Simulation summary

crystal; symmetry; case; method; result; measured
Ni5Ge2; P63cm; interstitial C; r²SCAN; "binding energy of one added C atom -1.72 eV; volume that one added C atom takes up 8.4 Å³; change of the cell's net moment with one C atom added 0.00 μB"; -
ceria (CeO2); Fm-3m; -; r²SCAN; electronic permittivity by r2SCAN 6.93; electronic permittivity 5.31 (fluorite)